DFT results

compound	space group	case	functional	result
laitakarite (Bi4Se3)	-	uniaxial strain ε = +1.2% along [0001]	PET-OMat-S+D3(BJ) (machine-learned potential)	ΔE vs. the undeformed cell 0.355 meV/atom; longitudinal stress in uniaxial tension (+) or compression (−) 0.319 GPa
MnIr2Al3	P4/mmm	-1.2% biaxial strain in the (110) plane	optB86b-vdW	electronic DOS in a window of about ±0.2 eV centered on the Fermi energy 0.452 states/eV per atom; spin polarization ratio near the Fermi energy -72.00 %; max. atomic spin moment m_s 1.508 μ_B